DFT results

Task: estimate the r2SCAN+rVV10 result for Ge-substituted polar orthorhombic ZrO2 (6.25% of cation sites) with plane-by-plane dopant filling of adjacent cation planes normal to the Pca2_1 c axis (unstrained Zr30Ge2O64 supercell).
Answer: ECN(Ge) 4.7, average bond length of Ge 1.867 Å, ECN(Zr) 6.5, average bond length of Zr 2.135 Å, ECN(O) 3.1 and average bond length of O 2.110 Å